First-principles data

An F atom (bonded to C, and to Ta of the surface) of intact adsorbed CHF3 on clean c-TaN(100) with a distorted structure (coverage 0.65 per nm²) was studied in PBEsol ΔSCF on r2SCAN+rVV10 geometries (remark: its lab check passed, but had no case like this; the thin slab distorts; the surface is metastable, as it has a lower form; the slab is probably too thin, so it may be 0.4 eV off), where its F 1s binding energy (referenced to the Fermi level, calibrated to one measured line) equals 688.95 eV.

tetragonal MoSi2(110) (Mo/Si-terminated) with O in a subsurface interstitial site (the most weakly bound atom of an adsorbed layer of 5.6 O atoms/nm² (3 per cell), with the others left on the surface, most stable site up to 2.15 Å deep) was studied in BEEF-vdW on rescaled rev-vdW-DF2 geometries (remark: the same calculation in rev-vdW-DF2 missed its lab check on pure metals; metastable, as a structure with another adatom moved lies lower), where its energy difference ΔE with respect to O at the surface adsorption site equals 1.77 eV.

Within optB86b-vdW on r2SCAN geometries, an Au-on-B substitution in B2Zr (P6/mmm, hexagonal) (rich limits set by the pure elements or spontaneous vacancies, ignoring other compounds) (remark: not checked against measurements; may not be converged with the cell's size) is found to have an Au impurity formation energy in the Zr-rich limit, referenced to bulk Au of 3.27 eV and an Au impurity formation energy in the B-rich limit, referenced to bulk Au of 4.85 eV.

Within r2SCAN meta-GGA, Pd hopping between interstitial positions in CNb (Fm-3m, cubic) (remark: not checked against measurements) is found to have an E_m (3D) of 2.48 eV, a solution energy at the highest saddle point, relative to bulk Pd of 9.55 eV, a true interstitial energy above the ground-state configuration on a host lattice site of 0.53 eV and an interstitial migration energy E_m along a path that never takes a substitutional site of 1.95 eV.